DFT results

## GaCrSe3 (space group Pnma, no. 62)
r²SCAN results
averaged Ga self-IFC: 163 N/m
averaged Cr self-IFC: 160 N/m
averaged Se self-IFC: 133 N/m

## LaPd3S4 (space group Pm-3n, no. 223)
r²SCAN results
averaged La self-IFC: 109 N/m
averaged Pd self-IFC: 133 N/m
averaged S self-IFC: 145 N/m

## RbBO2 (space group R-3c, no. 167)
r²SCAN results
averaged Rb self-IFC: 45 N/m
averaged B self-IFC: 642 N/m
averaged O self-IFC: 374 N/m

## ZrSiS (space group P4/nmm)
r²SCAN results
averaged Zr self-IFC: 210 N/m
averaged Si self-IFC: 160 N/m
averaged S self-IFC: 149 N/m

## CaFe2Si4O12 (space group C2, no. 5)
r2SCAN+U results
averaged Ca self-IFC: 143 N/m
averaged Fe self-IFC: 270 N/m
averaged Si self-IFC: 720 N/m
averaged O self-IFC: 329 N/m

## PbGe(PO4)2 (space group C2/c, no. 15)
r²SCAN results
averaged Pb self-IFC: 75 N/m
averaged Ge self-IFC: 451 N/m
averaged P self-IFC: 1004 N/m
averaged O self-IFC: 359 N/m

## KBC4N4 (space group I41/a, no. 88)
r²SCAN results
averaged K self-IFC: 24 N/m
averaged B self-IFC: 502 N/m
averaged C self-IFC: 833 N/m
averaged N self-IFC: 654 N/m

## CaLaAl3O7 (space group Cmm2, no. 35)
r²SCAN results
averaged Ca self-IFC: 99 N/m
averaged La self-IFC: 187 N/m
averaged Al self-IFC: 481 N/m
averaged O self-IFC: 256 N/m

## ZnPdPt2O6 (space group Cmmm, no. 65)
r²SCAN results
averaged Zn self-IFC: 83 N/m
averaged Pd self-IFC: 417 N/m
averaged Pt self-IFC: 663 N/m
averaged O self-IFC: 282 N/m

## pyrite FeS2
r²SCAN results
averaged Fe self-IFC: 289 N/m
averaged S self-IFC: 240 N/m

## Ge3Si2O(PO4)6 (space group P-31c)
r²SCAN results
averaged Ge self-IFC: 459 N/m
averaged Si self-IFC: 785 N/m
averaged P self-IFC: 1054 N/m
averaged O self-IFC: 408 N/m

## YF3 (space group Cmcm, no. 63)
r²SCAN results
averaged Y self-IFC: 241 N/m
averaged F self-IFC: 115 N/m

## K2TiO3 (space group Cmcm, no. 63)
r²SCAN results
averaged K self-IFC: 47 N/m
averaged Ti self-IFC: 496 N/m
averaged O self-IFC: 189 N/m

## CdAs2 (space group P41212)
r2SCAN+rVV10 results
averaged Cd self-IFC: 88 N/m
averaged As self-IFC: 159 N/m

## NiTi3V2(PO4)6 (space group R3, no. 146)
r2SCAN+U results
averaged Ni self-IFC: 222 N/m
averaged Ti self-IFC: 404 N/m
averaged V self-IFC: 179 N/m
averaged P self-IFC: 988 N/m
averaged O self-IFC: 354 N/m

## Pr2Te4O11 (space group C2/c, no. 15)
r²SCAN results
averaged Pr self-IFC: 207 N/m
averaged Te self-IFC: 474 N/m
averaged O self-IFC: 199 N/m